Q: What does r2SCAN with HSE06 band edges give for La on Sc's site in ScAl7N8 in Cm (an ordered alloy, with the pure elements as reservoirs) (remark: not checked against measurements)?
A: The formation energy with Fermi level in mid gap is 3.54 eV and the most stable charge with Fermi level in mid gap is 0.00 e.

Task: estimate the r2SCAN with HSE06 band edges result for O in an interstitial position in wurtzite gallium nitride in P6_3mc (chemical potentials referenced to the elemental phases) (remark: a lower state may be missing; not checked against measurements).
Answer: formation energy with Fermi level in mid gap 1.82 eV and most stable charge with Fermi level in mid gap 0.00 e

Q: What does HSE06 give for Sr replacing Ga in zinc-blende gallium arsenide in F-43m (chemical potentials referenced to the elemental phases) (remark: not checked against measurements)?
A: The formation energy with Fermi level in mid gap is 1.36 eV, the most stable charge with Fermi level in mid gap is -1 e, the formation energy with Fermi level at valence band top (charge 0) is 1.52 eV and the formation energy with Fermi level at valence band top (charge -1) is 2.04 eV.

Task: estimate the rev-vdW-DF2 with HSE06 band edges result for Ni in an interstitial position in anatase titanium dioxide (chemical potentials referenced to the elemental phases) (remark: a lower state may be missing; not checked against measurements).
Answer: formation energy with Fermi level in mid gap -0.79 eV and most stable charge with Fermi level in mid gap 2 e

Q: What does r2SCAN+rVV10 with HSE06 band edges give for Si on Te's site in α-GeTe in R3m (with the pure elements as reservoirs) (remark: not checked against measurements)?
A: The formation energy with Fermi level in mid gap is 1.06 eV and the most stable charge with Fermi level in mid gap is -2 e.

Q: What does rev-vdW-DF2 with HSE06 band edges give for Li on Sr's site in cubic SrTiO3 in Pm-3m (with the pure elements as reservoirs) (remark: not checked against measurements)?
A: The formation energy with Fermi level in mid gap is 4.00 eV and the most stable charge with Fermi level in mid gap is -1 e.

Q: What does r2SCAN+rVV10 with HSE06 band edges give for Be replacing In in zinc-blende indium phosphide (chemical potentials referenced to the elemental phases) (remark: not checked against measurements)?
A: The formation energy with Fermi level in mid gap is 0.59 eV and the most stable charge with Fermi level in mid gap is -1 e.

Q: What does HSE06 give for W replacing Pb in PZT 50/50 in R3m (Wyckoff site 3a, coordination number 9 with O ligands, mean distance 2.77 Å, each chemical potential equal to the energy per atom of the pure element) (remark: a hybrid suits this metal reservoir poorly; not checked against measurements)?
A: The formation energy with Fermi level in mid gap is -0.30 eV, the most stable charge with Fermi level in mid gap is 4 e, the formation energy with Fermi level at valence band top (charge +4) is -8.16 eV, the formation energy with Fermi level at valence band top (charge +3) is -5.64 eV, the formation energy with Fermi level at valence band top (charge +2) is -2.87 eV and the formation energy with Fermi level at valence band top (charge 0) is 2.92 eV.

Q: What does r2SCAN+rVV10 with HSE06 band edges give for Br on Se's site in As2Se3 in C2/m (on the 4i site with 3 As neighbours at a mean 2.62 Å, with the pure elements as reservoirs) (remark: not checked against measurements)?
A: The formation energy with Fermi level in mid gap is -0.22 eV and the most stable charge with Fermi level in mid gap is 1 e.

Task: estimate the rev-vdW-DF2 with HSE06 band edges result for O in an interstitial position in β-molybdenum disilicide (chemical potentials referenced to the elemental phases) (remark: an unsure finite-size correction; a lower state may be missing; not checked against measurements).
Answer: formation energy with Fermi level in mid gap 0.63 eV and most stable charge with Fermi level in mid gap 0.00 e

Q: What does rev-vdW-DF2 with HSE06 band edges give for Ru on Hf's site in monoclinic HfO2 in P21/c (with the pure elements as reservoirs) (remark: not checked against measurements)?
A: The formation energy with Fermi level in mid gap is 9.21 eV and the most stable charge with Fermi level in mid gap is -1 e.

Task: estimate the HSE06 result for Hf replacing Ga in alpha-gallium oxide (chemical potentials referenced to the elemental phases) (remark: a hybrid suits this metal reservoir poorly; not checked against measurements).
Answer: formation energy with Fermi level in mid gap -4.78 eV, most stable charge with Fermi level in mid gap 1 e and formation energy with Fermi level at valence band top (charge +1) -7.10 eV

Q: What does HSE06 give for Sc replacing Mg in MgZnO2 in Pmc2_1 (atomically ordered alloy, each species in equilibrium with its pure elemental phase) (remark: a hybrid suits this metal reservoir poorly; not checked against measurements)?
A: The formation energy with Fermi level in mid gap is -2.94 eV, the most stable charge with Fermi level in mid gap is 1 e and the formation energy with Fermi level at valence band top (charge +1) is -4.87 eV.

Q: What does rev-vdW-DF2 with HSE06 band edges give for P replacing Al in Al7BN8 in Cm (ordered alloy, Wyckoff position 4b coordinated by 4 N atoms at 1.88 Å on average, using elemental reservoirs) (remark: a lower state may be missing; not checked against measurements)?
A: The formation energy with Fermi level in mid gap is 2.18 eV and the most stable charge with Fermi level in mid gap is 2 e.

Task: estimate the HSE06 result for Gd replacing Zn in ordered inverse spinel zinc orthostannate in P4_122 (Wyckoff position 4c, 4-fold coordinated by O, mean distance 1.99 Å, elemental reservoirs) (remark: the guest's 4f shell is frozen; not checked against measurements).
Answer: formation energy with Fermi level in mid gap -5.09 eV, most stable charge with Fermi level in mid gap 1 e and formation energy with Fermi level at valence band top (charge +1) -6.76 eV

Task: estimate the rev-vdW-DF2 with HSE06 band edges result for H replacing Se in γ-indium monoselenide (Wyckoff site 3a, coordination number 3 with In ligands, mean distance 2.65 Å, each chemical potential equal to the energy per atom of the pure element) (remark: not checked against measurements).
Answer: formation energy with Fermi level in mid gap 2.57 eV and most stable charge with Fermi level in mid gap 1 e

Q: What does rev-vdW-DF2 with HSE06 band edges give for In replacing Hf in 1T-hafnium disulfide (chemical potentials referenced to the elemental phases) (remark: not checked against measurements)?
A: The formation energy with Fermi level in mid gap is 4.04 eV and the most stable charge with Fermi level in mid gap is -1 e.

Q: What does HSE06 give for Mo replacing Al in zinc-blende aluminum phosphide (chemical potentials referenced to the elemental phases) (remark: a hybrid suits this metal reservoir poorly; not checked against measurements)?
A: The formation energy with Fermi level in mid gap is 2.80 eV, the most stable charge with Fermi level in mid gap is 1 e, the formation energy with Fermi level at valence band top (charge +1) is 1.66 eV, the formation energy with Fermi level at valence band top (charge 0) is 3.11 eV and the formation energy with Fermi level at valence band top (charge -1) is 5.19 eV.

Task: estimate the rev-vdW-DF2 with HSE06 band edges result for Mg in an interstitial position in cubic cadmium sulfide in F-43m (chemical potentials referenced to the elemental phases) (remark: a lower state may be missing; not checked against measurements).
Answer: formation energy with Fermi level in mid gap -1.34 eV and most stable charge with Fermi level in mid gap 2 e

Task: estimate the rev-vdW-DF2 with HSE06 band edges result for H in an interstitial position in indium antimonide-I (chemical potentials referenced to the elemental phases) (remark: an unsure finite-size correction; not checked against measurements).
Answer: formation energy with Fermi level in mid gap 0.89 eV and most stable charge with Fermi level in mid gap 1 e

Q: What does HSE06 give for Ta replacing Ga in CuAu-ordered GaAlAs2 in P-4m2 (atomically ordered alloy, each species in equilibrium with its pure elemental phase) (remark: a hybrid suits this metal reservoir poorly; not checked against measurements)?
A: The formation energy with Fermi level in mid gap is 2.44 eV, the most stable charge with Fermi level in mid gap is 0.00 e, the formation energy with Fermi level at valence band top (charge +2) is 1.35 eV, the formation energy with Fermi level at valence band top (charge +1) is 1.61 eV and the formation energy with Fermi level at valence band top (charge 0) is 2.44 eV.

Task: estimate the r2SCAN with HSE06 band edges result for Sr on Y's site in cubic Y2O3 in Ia-3 (on the 8a site with 6 O neighbours at a mean 2.28 Å, with the pure elements as reservoirs) (remark: not checked against measurements).
Answer: formation energy with Fermi level in mid gap 3.06 eV and most stable charge with Fermi level in mid gap -1 e

Task: estimate the HSE06 result for In replacing Zr in t-zirconia (chemical potentials referenced to the elemental phases) (remark: a hybrid suits this metal reservoir poorly; not checked against measurements).
Answer: formation energy with Fermi level in mid gap 6.44 eV, most stable charge with Fermi level in mid gap -1 e and formation energy with Fermi level at valence band top (charge -1) 9.31 eV

Task: estimate the rev-vdW-DF2 with HSE06 band edges result for H in an interstitial position in HZO in Cmmm (chemical potentials referenced to the elemental phases) (remark: a lower state may be missing; not checked against measurements).
Answer: formation energy with Fermi level in mid gap 0.04 eV and most stable charge with Fermi level in mid gap 1 e

Task: estimate the rev-vdW-DF2 with HSE06 band edges result for Fe in an interstitial position in B-tantalum pentoxide in C2/c (chemical potentials referenced to the elemental phases) (remark: a lower state may be missing; not checked against measurements).
Answer: formation energy with Fermi level in mid gap -0.62 eV and most stable charge with Fermi level in mid gap 3 e

Q: What does rev-vdW-DF2 with HSE06 band edges give for Cd on Si's site in 4H-SiC in P63mc (on the 2b site with 4 C neighbours at a mean 1.89 Å, with the pure elements as reservoirs) (remark: not converged with the cell's size; not checked against measurements)?
A: The formation energy with Fermi level in mid gap is 5.67 eV and the most stable charge with Fermi level in mid gap is -1 e.

Task: estimate the r2SCAN with HSE06 band edges result for Hf replacing Ti in tetragonal barium titanate in P4mm (chemical potentials referenced to the elemental phases) (remark: the perfect host is probably unstable at 0 K; not checked against measurements).
Answer: formation energy with Fermi level in mid gap -1.03 eV and most stable charge with Fermi level in mid gap 0.00 e

Task: estimate the r2SCAN with HSE06 band edges result for a substitutional W dopant in diamond (carbon) (chemical potentials referenced to the elemental phases) (remark: not converged with the cell's size; not checked against measurements).
Answer: formation energy with Fermi level in mid gap 13.54 eV and most stable charge with Fermi level in mid gap 0.00 e

Task: estimate the rev-vdW-DF2 with HSE06 band edges result for F in an interstitial position in c-boron arsenide (chemical potentials referenced to the elemental phases) (remark: a lower state may be missing; not checked against measurements).
Answer: formation energy with Fermi level in mid gap 0.86 eV and most stable charge with Fermi level in mid gap -1 e

Q: What does rev-vdW-DF2 with HSE06 band edges give for Li replacing Zn in wurtzite zinc oxide in P6_3mc (chemical potentials referenced to the elemental phases) (remark: not checked against measurements)?
A: The formation energy with Fermi level in mid gap is 0.30 eV and the most stable charge with Fermi level in mid gap is -1 e.

Task: estimate the HSE06 result for interstitial Na in CaF2 in Fm-3m (with the pure elements as reservoirs) (remark: a lower state may be missing; not checked against measurements).
Answer: formation energy with Fermi level in mid gap -0.79 eV, most stable charge with Fermi level in mid gap 1 e, formation energy with Fermi level at valence band top (charge +1) -5.51 eV and formation energy with Fermi level at valence band top (charge 0) 3.50 eV

Task: estimate the r2SCAN with HSE06 band edges result for Zn replacing B in zinc-blende boron nitride (chemical potentials referenced to the elemental phases) (remark: not converged with the cell's size; not checked against measurements).
Answer: formation energy with Fermi level in mid gap 5.83 eV and most stable charge with Fermi level in mid gap -1 e